Simulation summary

* In2Al5As4Bi3 [No. 160], +1.6% uniaxial strain along [1-100]: hybrid DFT (HSE06) strain-induced change in total energy 1.684 meV/atom, uniaxial stress (tension positive) 1.297 GPa